Simulation summary

orthorhombic Li3MgZn [#63] / DFT (r2SCAN) / density: 2.06 g/cm³ / energy above competing phases: 36 meV/atom / cohesive energy: 1.65 eV/atom / states at Fermi level: 0.37 per eV per atom
cubic Ta3Re [#225] / DFT (r2SCAN) / density: 17.90 g/cm³ / energy above competing phases: 59 meV/atom / cohesive energy: 8.10 eV/atom / states at Fermi level: 0.74 per eV per atom
rhombohedral CdAl4As4S [#160] / DFT (r2SCAN) / density: 3.89 g/cm³ / energy above competing phases: 158 meV/atom / cohesive energy: 3.50 eV/atom / states at Fermi level: 0.19 per eV per atom
Pd3Pb2S2 [I213] / r²SCAN+rVV10 / density: 9.17 g/cm³ / energy above competing phases: 11 meV/atom / cohesive energy: 4.13 eV/atom / states at Fermi level: 0.33 per eV per atom; vs experiment: Pd3Pb2S2 (laflammeite, monoclinic): density 9.41 g/cm³ (natural mineral, calculated from X-ray cell)
hexagonal Y3CuAl3Si2 [#189] / DFT (r2SCAN) / density: 4.51 g/cm³ / energy above competing phases: 4 meV/atom / cohesive energy: 4.73 eV/atom / states at Fermi level: 0.38 per eV per atom
tetragonal Sc2TiIr5B2 [#127] / r²SCAN+rVV10 / density: 13.78 g/cm³ / energy above competing phases: -27 meV/atom / cohesive energy: 7.36 eV/atom / states at Fermi level: 0.23 per eV per atom
Ni3(PO4)2 [Cmce] / r²SCAN+U / density: 4.83 g/cm³
trigonal BaAg2MnV2O8 [#147] / r²SCAN+U / density: 5.43 g/cm³ / energy above competing phases: 8 meV/atom